Computed values

* HfSiO4 (I41/amd), La on Hf's site next to interstitial H, in its lowest form at each charge: DFT-HSE06 (remark: the supercell may bias an open shell's anisotropy; a charge isn't stable at this strain; not checked against measurements) (+1/0) charge transition level above the VBM at +2% biaxial strain in the (001) plane 0.068 eV
* α-quartz SiO2 (P3221), pair made of a substitutional Mg impurity at the Si site and a substitutional N impurity at the O site, in its lowest form at each charge: DFT-HSE06 (remark: the supercell may bias an open shell's anisotropy; depends on the cell's size; its two charges lie on unlike sites or axes; it may have changed its form; not checked against measurements) (+1/0) charge transition level above the VBM at +2% biaxial strain in the (001) plane 2.667 eV
* gallium nitride GaN, pair made of a substitutional Be impurity at the Ga site and F at an interstitial site, in its lowest form at each charge: DFT-HSE06 (remark: a charge isn't stable at this strain; not checked against measurements) (0/-1) charge transition level above the VBM at +2% biaxial strain in the (001) plane 1.981 eV